Relaxed structures from a DFT study of Al on In's site at the P core of the 90° Shockley partial in InP (F-43m)

They can include metastable forms and reference structures, such as a clean host or a free molecule. Learned potentials proposed many of the starting structures, and made any amorphous part.

The defect in the dipole's cell (AlIn287P288, charge -1, net moment 1 μB), relaxed in r2SCAN:
576
Lattice="20.4103 -20.5032 0.021 22.9027 20.5032 -0.0398 0 0 16.707" pbc="T T T"
P 21.226 -17.52 0.022
In 23.62 -16.656 0.019
P 16.283 -14.089 0.018
In 18.702 -13.237 0.014
P 11.417 -10.669 0.028
P 18.678 -10.674 0.007
In 8.951 -6.369 0.02
P 37.689 -3.92 -0.003
P 8.853 -3.813 0.02
In 3.969 -2.983 0.018
In 1.143 0.43 0.039
In 8.188 0.407 0.039
P 36.885 2.936 0.006
In 17.375 3.908 -0.011
In 39.297 3.852 -0.013
P 31.886 6.35 0.03
P 24.597 6.421 -0.011
P 17.438 6.451 -0.003
In 34.308 7.249 -0.001
In 19.829 7.291 -0.01
In 27.021 7.261 -0.005
P 19.836 9.841 -0.001
P 27.053 9.823 -0.006
In 15.032 10.64 0.016
In 22.234 10.693 -0.009
In 29.473 10.68 0.006
P 22.18 13.249 -0.008
P 29.44 13.243 -0.011
In 17.367 14.037 -0.017
In 24.586 14.1 -0.014
P 24.461 16.656 -0.021
In 19.639 17.496 -0.021
P 3.56 -0.443 0.086
In 31.877 3.765 0.088
P 14.974 13.186 0.051
In 14.543 0.601 0.193
In 33.191 -3.084 0.256
P 33.936 -0.616 0.868
In 12.055 0.601 1.463
P 35.991 -0.621 1.764
P 12.753 -3.718 1.931
In 12.674 -6.297 2.034
P 30.027 -0.504 1.964
P 22.941 -0.427 2.048
In 25.383 0.443 1.974
P 11.425 3.044 2.012
In 6.757 3.896 2.035
In 13.783 3.957 2.04
In 9.064 7.283 2.027
P 17.627 -17.508 2.108
In 20.036 -16.649 2.109
P 19.913 -14.094 2.1
P 27.082 -14.06 2.067
In 15.029 -13.269 2.106
In 22.319 -13.242 2.095
P 15.037 -10.687 2.098
P 22.285 -10.684 2.088
P 29.446 -10.68 2.072
In 31.855 -9.892 2.075
In 10.216 -9.765 2.121
In 17.464 -9.824 2.097
In 24.684 -9.822 2.085
P 31.834 -7.357 2.061
P 17.521 -7.256 2.098
P 24.722 -7.266 2.079
P 10.233 -7.178 2.107
In 19.95 -6.404 2.085
In 27.122 -6.423 2.074
P 27.222 -3.866 2.06
P 5.226 -3.821 2.118
P 20.096 -3.842 2.09
In 36.512 -3.131 2.102
In 22.521 -2.968 2.068
In 29.621 -3.045 2.069
In 7.649 -2.917 2.148
In 15.278 -2.923 2.059
P 15.902 -0.434 2.116
In 18.274 0.431 2.104
In 40.849 0.445 2.07
P 4.396 2.976 2.081
P 18.504 2.989 2.079
P 25.708 2.99 2.05
In 35.545 3.712 2.085
In 28.169 3.811 2.055
In 20.897 3.86 2.078
P 35.508 6.314 2.076
P 21 6.418 2.082
P 28.246 6.382 2.074
P 13.832 6.493 2.068
In 30.68 7.233 2.123
In 16.239 7.274 2.084
In 23.404 7.28 2.081
P 16.235 9.818 2.101
P 23.433 9.839 2.084
P 30.707 9.817 2.094
In 18.626 10.674 2.088
In 25.847 10.693 2.084
P 18.564 13.225 2.088
P 25.809 13.254 2.08
In 20.956 14.088 2.078
In 28.227 14.122 2.083
P 20.833 16.643 2.072
In 23.222 17.509 2.063
P 22.847 20.056 2.066
In 34.217 -6.54 2.202
In 4.798 0.43 2.15
P 33.031 2.878 2.23
P 7.25 -0.377 2.261
P 34.164 -4.006 2.377
In 32.337 0.403 2.594
P 12.317 -0.416 3.854
In 28.824 0.417 4.011
In 37.074 0.417 4.043
P 30.634 -4.079 4.142
In 26.083 -2.989 4.144
In 11.645 -2.883 4.09
P 26.435 -0.442 4.113
P 39.561 -0.438 4.083
P 14.916 2.988 4.117
P 7.877 3.104 4.145
In 39.285 3.833 4.147
In 10.266 3.941 4.112
In 24.508 3.853 4.146
P 10.255 6.482 4.117
In 19.625 17.525 4.149
P 21.229 -17.521 4.196
In 23.628 -16.663 4.192
P 16.274 -14.107 4.19
P 23.505 -14.108 4.183
In 18.694 -13.25 4.187
In 25.899 -13.253 4.173
P 11.423 -10.683 4.2
P 18.675 -10.688 4.181
P 25.85 -10.701 4.172
In 28.247 -9.875 4.164
In 13.836 -9.769 4.178
In 21.088 -9.833 4.177
P 21.138 -7.273 4.172
P 28.244 -7.335 4.165
P 13.865 -7.183 4.155
In 30.658 -6.598 4.175
In 16.316 -6.364 4.184
In 23.543 -6.404 4.165
In 9.031 -6.241 4.199
P 37.685 -3.892 4.215
P 16.431 -3.799 4.189
P 23.678 -3.848 4.156
P 9.068 -3.634 4.205
In 3.937 -2.993 4.194
In 18.899 -2.964 4.174
P 3.54 -0.45 4.186
P 19.359 -0.431 4.229
In 1.132 0.429 4.173
In 14.711 0.412 4.191
In 21.79 0.437 4.169
P 29.357 2.938 4.168
P 22.087 2.989 4.158
P 36.847 2.966 4.159
In 17.306 3.841 4.157
P 17.4 6.401 4.174
P 24.617 6.416 4.159
P 31.879 6.351 4.234
In 34.312 7.23 4.171
In 12.65 7.298 4.163
In 19.796 7.261 4.169
In 27.041 7.269 4.162
P 12.634 9.835 4.166
P 19.815 9.818 4.176
P 27.082 9.84 4.165
In 15.044 10.62 4.202
In 22.215 10.681 4.17
In 29.504 10.725 4.176
P 22.159 13.238 4.17
P 29.51 13.308 4.164
In 17.378 14.057 4.19
In 24.566 14.091 4.164
P 24.435 16.646 4.155
In 31.853 3.77 4.314
P 15.012 13.155 4.251
In 8.367 0.588 4.389
In 32.924 -3.131 4.452
P 32.229 -0.644 5.042
In 10.851 0.593 5.657
P 30.166 -0.654 5.912
P 27.174 -3.903 6.244
In 29.571 -3.147 6.217
P 36.095 -0.481 6.185
In 40.8 0.428 6.184
In 25.357 0.454 6.235
P 11.433 3.044 6.177
P 18.481 2.983 6.248
P 25.692 2.999 6.245
In 20.888 3.844 6.241
In 28.138 3.838 6.238
In 13.819 3.876 6.223
P 13.826 6.434 6.242
In 9.063 7.276 6.218
In 23.402 7.266 6.245
P 25.8 13.237 6.246
In 28.215 14.1 6.244
P 20.824 16.657 6.241
In 23.214 17.522 6.24
P 22.841 20.072 6.213
P 17.598 -17.518 6.279
In 20.015 -16.666 6.28
P 19.899 -14.106 6.278
P 27.08 -14.068 6.275
In 22.307 -13.254 6.273
In 15.07 -13.229 6.28
P 15.053 -10.659 6.263
P 22.273 -10.695 6.268
P 29.445 -10.683 6.255
In 31.847 -9.873 6.284
In 10.22 -9.773 6.288
In 17.479 -9.816 6.269
In 24.671 -9.833 6.257
P 17.534 -7.255 6.259
P 24.702 -7.279 6.258
P 31.827 -7.337 6.307
P 10.234 -7.184 6.283
In 27.105 -6.456 6.257
In 19.96 -6.405 6.264
In 12.673 -6.301 6.267
P 5.204 -3.85 6.27
P 20.104 -3.848 6.252
P 12.742 -3.716 6.271
In 22.528 -2.978 6.252
In 36.479 -3.022 6.288
In 7.614 -2.924 6.27
In 15.247 -2.908 6.298
P 6.997 -0.435 6.319
P 22.949 -0.439 6.254
In 4.628 0.422 6.305
In 18.117 0.436 6.302
P 4.383 2.98 6.266
In 35.633 3.828 6.292
In 6.756 3.885 6.261
P 20.996 6.406 6.251
P 28.237 6.402 6.259
P 35.556 6.395 6.262
In 16.224 7.258 6.267
In 30.67 7.256 6.305
P 16.23 9.807 6.295
P 23.431 9.826 6.252
P 30.703 9.833 6.272
In 18.621 10.668 6.267
In 25.844 10.677 6.251
P 18.564 13.219 6.281
In 20.951 14.099 6.257
In 34.22 -6.525 6.355
P 15.655 -0.369 6.413
P 33.208 2.941 6.401
P 34.17 -3.992 6.456
In 33.748 0.441 6.783
P 10.578 -0.435 8.03
P 26.641 -0.439 8.245
In 29.144 0.403 8.174
In 25.89 -13.207 8.347
P 25.863 -10.66 8.347
In 28.266 -9.832 8.341
P 28.284 -7.285 8.348
P 13.895 -7.232 8.331
P 30.732 -3.912 8.343
P 16.482 -3.839 8.344
P 23.694 -3.839 8.344
In 18.927 -2.983 8.346
In 26.104 -2.965 8.334
In 11.271 -2.904 8.262
P 19.36 -0.449 8.339
P 39.724 -0.448 8.314
In 21.764 0.443 8.321
In 37.303 0.37 8.282
P 7.935 2.983 8.327
P 22.07 2.992 8.335
P 29.401 2.952 8.303
P 15 3.114 8.331
In 39.283 3.842 8.343
In 10.293 3.9 8.276
In 17.375 3.908 8.342
In 24.49 3.862 8.331
P 10.253 6.447 8.3
P 24.599 6.418 8.341
In 12.647 7.277 8.331
In 19.829 7.291 8.342
In 27.024 7.258 8.349
P 27.054 9.82 8.346
In 22.233 10.696 8.341
P 29.44 13.242 8.342
P 22.178 13.252 8.339
In 24.583 14.103 8.335
P 24.456 16.659 8.323
In 19.619 17.503 8.337
P 21.218 -17.524 8.369
In 23.613 -16.662 8.369
P 16.28 -14.096 8.373
P 23.508 -14.102 8.361
In 18.698 -13.241 8.37
P 11.419 -10.676 8.382
P 18.676 -10.677 8.363
In 13.843 -9.804 8.358
In 21.091 -9.823 8.359
P 21.148 -7.262 8.359
In 30.683 -6.461 8.408
In 8.952 -6.37 8.373
In 16.335 -6.394 8.351
In 23.563 -6.401 8.36
P 37.664 -3.896 8.372
P 8.853 -3.814 8.373
In 3.964 -2.981 8.367
P 3.541 -0.443 8.427
In 1.116 0.424 8.366
In 8.189 0.407 8.391
P 36.876 2.93 8.359
P 31.887 6.349 8.39
P 17.438 6.451 8.351
In 34.313 7.239 8.359
P 12.63 9.823 8.354
P 19.836 9.841 8.352
In 15.03 10.646 8.383
In 29.474 10.678 8.362
In 17.35 14.061 8.366
In 14.541 0.601 8.545
In 31.881 3.764 8.454
P 14.965 13.19 8.45
In 33.108 -3.063 8.576
P 33.817 -0.653 9.108
In 12.054 0.6 9.817
P 12.753 -3.719 10.283
P 35.968 -0.529 10.252
In 25.389 0.441 10.33
P 27.084 -14.057 10.42
In 22.321 -13.241 10.449
P 22.29 -10.683 10.444
P 29.448 -10.676 10.425
In 24.689 -9.82 10.443
P 24.747 -7.265 10.448
In 19.946 -6.403 10.444
In 12.673 -6.299 10.386
P 27.216 -3.873 10.426
P 20.096 -3.842 10.446
In 22.521 -2.966 10.426
In 15.278 -2.924 10.41
P 30.008 -0.537 10.361
P 22.943 -0.426 10.402
In 40.861 0.438 10.418
P 4.394 2.978 10.431
P 11.425 3.044 10.367
P 18.505 2.987 10.43
P 25.71 2.989 10.406
In 28.171 3.809 10.413
In 6.756 3.899 10.389
In 20.897 3.859 10.428
In 13.785 3.951 10.396
P 35.51 6.301 10.435
P 21.002 6.416 10.432
P 28.246 6.38 10.429
P 13.838 6.485 10.43
In 9.066 7.287 10.382
In 16.243 7.274 10.44
In 23.404 7.281 10.431
P 23.435 9.84 10.432
In 18.629 10.677 10.441
In 25.847 10.695 10.433
P 18.573 13.227 10.443
P 25.81 13.256 10.428
In 20.962 14.092 10.429
In 28.227 14.124 10.433
P 20.837 16.643 10.417
In 23.223 17.51 10.411
P 22.86 20.058 10.412
P 17.624 -17.512 10.462
In 20.031 -16.652 10.461
P 19.916 -14.095 10.454
In 15.028 -13.274 10.463
P 15.037 -10.69 10.453
In 10.216 -9.769 10.473
In 17.463 -9.825 10.452
In 31.844 -9.849 10.46
P 17.519 -7.256 10.454
P 10.232 -7.18 10.46
In 27.156 -6.429 10.456
P 5.224 -3.819 10.466
In 29.623 -3.085 10.453
In 36.501 -3.019 10.467
In 7.647 -2.916 10.499
P 15.902 -0.437 10.466
In 4.79 0.431 10.492
In 18.274 0.43 10.454
In 35.561 3.689 10.459
In 30.682 7.228 10.482
P 16.241 9.818 10.46
P 30.707 9.813 10.45
P 31.765 -7.304 10.567
In 34.176 -6.499 10.583
P 7.244 -0.377 10.61
P 33.041 2.854 10.586
P 34.16 -3.967 10.696
In 32.345 0.363 10.908
P 12.318 -0.417 12.207
In 11.644 -2.884 12.443
In 28.817 0.414 12.383
In 37.217 0.414 12.35
P 21.234 -17.515 12.547
In 23.633 -16.653 12.544
P 16.286 -14.099 12.545
P 23.519 -14.095 12.536
In 18.702 -13.243 12.54
In 25.914 -13.231 12.526
P 18.681 -10.682 12.535
P 25.881 -10.673 12.526
In 13.834 -9.77 12.53
In 21.094 -9.828 12.531
In 28.28 -9.831 12.518
P 21.145 -7.269 12.527
P 28.401 -7.28 12.521
P 13.861 -7.184 12.508
Al 30.658 -6.554 12.53
In 16.311 -6.363 12.537
In 23.551 -6.402 12.522
P 30.65 -4.195 12.504
P 37.704 -3.88 12.541
P 16.428 -3.799 12.542
P 23.679 -3.845 12.515
In 3.94 -2.992 12.545
In 18.895 -2.962 12.527
In 26.084 -2.987 12.507
P 3.55 -0.448 12.536
P 26.428 -0.441 12.478
P 39.688 -0.436 12.494
In 1.146 0.435 12.52
In 14.713 0.407 12.544
In 21.786 0.44 12.519
P 29.358 2.933 12.527
P 14.92 2.98 12.469
P 22.085 2.991 12.511
P 36.874 2.966 12.535
P 7.877 3.107 12.499
In 17.309 3.838 12.51
In 39.294 3.842 12.507
In 10.266 3.943 12.466
In 24.505 3.856 12.497
P 17.406 6.396 12.526
P 24.615 6.419 12.511
P 10.257 6.485 12.471
In 34.313 7.227 12.522
In 12.652 7.3 12.517
In 19.8 7.258 12.519
In 27.038 7.274 12.512
P 12.641 9.837 12.521
P 19.823 9.814 12.524
P 27.08 9.845 12.516
In 22.22 10.681 12.521
In 29.503 10.727 12.528
P 22.169 13.236 12.518
P 29.509 13.31 12.516
In 17.383 14.074 12.534
In 24.572 14.092 12.514
P 24.44 16.646 12.504
In 19.653 17.529 12.507
P 11.421 -10.685 12.553
In 9.03 -6.24 12.551
P 9.066 -3.633 12.557
P 19.356 -0.43 12.582
P 31.883 6.333 12.591
In 15.047 10.634 12.554
P 15.018 13.171 12.597
In 8.363 0.588 12.739
In 31.863 3.744 12.665
In 32.923 -3.155 12.786
P 32.259 -0.664 13.418
In 10.848 0.592 14.007
P 30.185 -0.67 14.263
P 31.772 -7.275 14.512
P 36.177 -0.482 14.496
P 11.432 3.042 14.529
P 17.617 -17.513 14.64
In 20.028 -16.656 14.637
P 19.911 -14.097 14.631
P 27.085 -14.061 14.628
In 15.072 -13.225 14.63
In 22.319 -13.245 14.625
P 15.053 -10.656 14.616
P 22.286 -10.686 14.62
P 29.451 -10.674 14.61
In 10.218 -9.771 14.639
In 17.479 -9.813 14.621
In 24.685 -9.823 14.608
In 31.839 -9.826 14.608
P 17.531 -7.252 14.611
P 24.74 -7.27 14.6
P 10.231 -7.182 14.636
In 27.152 -6.451 14.586
In 19.955 -6.402 14.613
In 12.671 -6.3 14.62
P 27.196 -3.898 14.599
P 5.203 -3.848 14.624
P 20.099 -3.846 14.605
P 12.741 -3.715 14.624
In 29.603 -3.165 14.555
In 22.522 -2.974 14.604
In 36.516 -3.027 14.619
In 7.614 -2.923 14.623
P 22.938 -0.435 14.608
In 40.894 0.44 14.562
In 25.341 0.461 14.588
P 4.384 2.984 14.619
P 18.481 2.982 14.603
P 25.688 3.004 14.598
In 20.887 3.845 14.595
In 28.133 3.849 14.585
In 35.65 3.838 14.637
In 6.757 3.891 14.614
In 13.82 3.867 14.573
P 13.833 6.424 14.587
P 20.997 6.406 14.606
P 28.234 6.41 14.61
P 35.556 6.403 14.618
In 9.068 7.283 14.571
In 16.228 7.256 14.615
In 23.402 7.268 14.599
P 16.237 9.804 14.639
P 23.431 9.828 14.607
P 30.702 9.832 14.623
In 18.629 10.662 14.612
In 25.844 10.679 14.605
P 18.583 13.212 14.612
P 25.8 13.239 14.601
In 20.968 14.093 14.609
In 28.216 14.102 14.598
P 20.845 16.648 14.597
In 23.232 17.519 14.597
P 22.91 20.072 14.588
In 34.195 -6.511 14.68
In 15.245 -2.908 14.653
P 6.998 -0.434 14.673
In 4.63 0.425 14.66
In 18.116 0.437 14.656
In 30.669 7.255 14.652
P 34.195 -3.971 14.804
P 15.656 -0.371 14.768
P 33.228 2.917 14.764
In 33.869 0.431 15.113
P 10.578 -0.435 16.383
In 29.123 0.416 16.498
In 11.27 -2.903 16.616
P 26.63 -0.435 16.593
In 37.366 0.398 16.552
P 29.395 2.961 16.644
In 10.293 3.899 16.628
P 23.514 -14.096 16.715
In 25.896 -13.199 16.701
P 25.873 -10.651 16.701
In 13.843 -9.801 16.711
In 21.094 -9.821 16.708
In 28.277 -9.818 16.695
P 21.15 -7.259 16.702
P 28.305 -7.266 16.698
P 13.895 -7.23 16.685
In 16.334 -6.393 16.704
In 23.565 -6.399 16.69
In 30.706 -6.434 16.675
P 30.787 -3.871 16.696
P 16.48 -3.838 16.698
P 23.695 -3.837 16.691
In 18.924 -2.982 16.7
In 26.103 -2.962 16.678
P 39.76 -0.45 16.664
P 19.356 -0.448 16.694
In 21.758 0.446 16.677
P 7.934 2.984 16.679
P 22.068 2.995 16.69
P 15 3.114 16.686
In 24.487 3.866 16.684
P 10.254 6.447 16.652
In 12.648 7.276 16.664
P 12.631 9.823 16.663
